Calculated properties

| crystal | symmetry | system | theory | result |
|---|---|---|---|---|
| trigonal WVS3Se | P3m1 | (0001) biaxial strain, ε = +1% | r²SCAN+D3(BJ) | lattice strain Δd/d0 of the (0001) planes -0.384 % |
| rhombohedral ZrOHI | R-3m | at p = 2 GPa | r²SCAN+D3(BJ)-ATM | volume per atom 15.4 Å³ per atom |
| monoclinic SrCa5P3At3 | Cm | at p = 6 GPa | HSE06 | calculated E_gap 2.10 eV |
| monoclinic Lu3GaC2F4 | Cm | - | LC-ωPBE | calculated direct gap Eg,dir 7.533 eV |